Calculated properties

- CsCuZrTeS2 in No. 63: r2SCAN+rVV10 average Bader volume of Cs 37.3 Å3, average Bader volume of Cu 13.7 Å3, average Bader volume of Zr 13.4 Å3, average Bader volume of Te 37.4 Å3, average Bader volume of S 30.2 Å3
- Nb3RuPt2 in Pmma: r2SCAN meta-GGA average Bader volume of Nb 13.3 Å3, average Bader volume of Ru 17.5 Å3, average Bader volume of Pt 19.7 Å3
- Pd8Bi2As (palladium bismuth arsenide) in No. 123: r2SCAN meta-GGA average Bader volume of Pd 16.9 Å3, average Bader volume of Bi 19.2 Å3, average Bader volume of As 14.4 Å3
- KBaPSe4 in Pnma: r2SCAN+rVV10 average Bader volume of K 23.2 Å3, average Bader volume of Ba 27.0 Å3, average Bader volume of P 14.3 Å3, average Bader volume of Se 37.2 Å3
- rubidium orthosilicate in No. 15: r2SCAN meta-GGA average Bader volume of Rb 25.9 Å3, average Bader volume of Si 3.0 Å3, average Bader volume of O 18.4 Å3
- intermetallic ScZrInAl in No. 99: r2SCAN meta-GGA average Bader volume of Sc 13.4 Å3, average Bader volume of Zr 18.1 Å3, average Bader volume of In 27.3 Å3, average Bader volume of Al 23.8 Å3
- intermetallic Nb5Ru6Cu in No. 71: r2SCAN meta-GGA average Bader volume of Nb 12.8 Å3, average Bader volume of Ru 17.8 Å3, average Bader volume of Cu 12.0 Å3
- Ba2MgZn4In3 in P-4m2: r2SCAN meta-GGA average Bader volume of Ba 28.4 Å3, average Bader volume of Mg 10.2 Å3, average Bader volume of Zn 24.9 Å3, average Bader volume of In 29.7 Å3
- SrHAsO4·H2O in No. 61: r2SCAN meta-GGA average Bader volume of Sr 17.2 Å3, average Bader volume of H 1.6 Å3, average Bader volume of As 7.9 Å3, average Bader volume of O 16.4 Å3
- CaSn5 in Immm: r2SCAN meta-GGA average Bader volume of Ca 15.7 Å3, average Bader volume of Sn 30.6 Å3
- Sr6P2ON in C2/m: r2SCAN+rVV10 average Bader volume of Sr 20.3 Å3, average Bader volume of P 45.1 Å3, average Bader volume of O 16.5 Å3, average Bader volume of N 19.1 Å3
- C16H14FeN2O4S in No. 2: r2SCAN+rVV10 average Bader volume of N 12.8 Å3, average Bader volume of H 6.2 Å3, average Bader volume of Fe 8.3 Å3, average Bader volume of C 9.8 Å3, average Bader volume of O 17.9 Å3, average Bader volume of S 27.6 Å3
- Co4In in I4/m: r2SCAN meta-GGA average Bader volume of Co 12.1 Å3, average Bader volume of In 15.2 Å3
- C11H11F2NO3 in No. 4: r2SCAN+rVV10 average Bader volume of C 9.1 Å3, average Bader volume of H 5.7 Å3, average Bader volume of O 15.9 Å3, average Bader volume of N 13.5 Å3, average Bader volume of F 14.9 Å3
- Sn3As2P in No. 139: r2SCAN meta-GGA average Bader volume of Sn 21.2 Å3, average Bader volume of As 25.2 Å3, average Bader volume of P 24.3 Å3
- BaGa2Se2S2 in Cccm: r2SCAN+rVV10 average Bader volume of Ba 27.4 Å3, average Bader volume of Ga 13.0 Å3, average Bader volume of Se 34.2 Å3, average Bader volume of S 32.0 Å3
- WNi8Ir2 in P-1: r2SCAN meta-GGA average Bader volume of W 13.4 Å3, average Bader volume of Ni 10.4 Å3, average Bader volume of Ir 15.5 Å3
- intermetallic Tm6Zn23 in No. 225: r2SCAN meta-GGA average Bader volume of Tm 17.8 Å3, average Bader volume of Zn 16.2 Å3
- CaMg2As2 in P-3m1: r2SCAN meta-GGA average Bader volume of Ca 14.5 Å3, average Bader volume of Mg 6.8 Å3, average Bader volume of As 44.2 Å3
- HfHSeI in No. 160: r2SCAN+rVV10 average Bader volume of Hf 12.6 Å3, average Bader volume of H 6.0 Å3, average Bader volume of Se 29.7 Å3, average Bader volume of I 33.8 Å3
- Ca4SiBr4 in No. 12: r2SCAN+rVV10 average Bader volume of Ca 14.8 Å3, average Bader volume of Si 44.6 Å3, average Bader volume of Br 41.0 Å3
- Nb4Rh5Ga in Pmmm: r2SCAN meta-GGA average Bader volume of Nb 13.4 Å3, average Bader volume of Rh 17.4 Å3, average Bader volume of Ga 12.7 Å3
- UPCl10 in No. 2: r2SCAN+rVV10 average Bader volume of U 17.2 Å3, average Bader volume of P 5.8 Å3, average Bader volume of Cl 30.8 Å3
- RbTl3Np2Se6 (rubidium thallium neptunium selenide) in No. 12: r2SCAN+rVV10 average Bader volume of Rb 27.0 Å3, average Bader volume of Tl 32.6 Å3, average Bader volume of Np 21.0 Å3, average Bader volume of Se 34.4 Å3
- intermetallic Sr3Pd3Zn in No. 12: r2SCAN meta-GGA average Bader volume of Sr 20.8 Å3, average Bader volume of Pd 32.0 Å3, average Bader volume of Zn 18.8 Å3
- LaScPd5Si2 (lanthanum scandium palladium silicide) in No. 123: r2SCAN meta-GGA average Bader volume of La 18.3 Å3, average Bader volume of Sc 11.9 Å3, average Bader volume of Pd 19.2 Å3, average Bader volume of Si 14.6 Å3
- C12H10N2O3 in No. 2: r2SCAN+rVV10 average Bader volume of C 9.9 Å3, average Bader volume of H 6.3 Å3, average Bader volume of O 15.1 Å3, average Bader volume of N 11.0 Å3
- tetragonal MnV2O4 in No. 88: r2SCAN+U average Bader volume of Mn 11.9 Å3, average Bader volume of V 8.0 Å3, average Bader volume of O 12.5 Å3
- BaY2MgO5 (barium yttrium magnesium oxide) in No. 71: r2SCAN meta-GGA average Bader volume of Ba 23.2 Å3, average Bader volume of Y 12.5 Å3, average Bader volume of Mg 4.4 Å3, average Bader volume of O 14.3 Å3
- Sr3NiIrO6 (strontium nickel iridium oxide) in No. 167: r2SCAN+U average Bader volume of Sr 15.9 Å3, average Bader volume of Ni 10.9 Å3, average Bader volume of Ir 11.6 Å3, average Bader volume of O 13.0 Å3
- C3H8N10O4 in P-1: r2SCAN+rVV10 average Bader volume of C 6.3 Å3, average Bader volume of H 3.1 Å3, average Bader volume of O 14.7 Å3, average Bader volume of N 12.3 Å3
- Fr2RbFeF6 (francium rubidium iron fluoride) in No. 225: r2SCAN+U average Bader volume of Fr 38.6 Å3, average Bader volume of Rb 23.6 Å3, average Bader volume of Fe 7.2 Å3, average Bader volume of F 15.6 Å3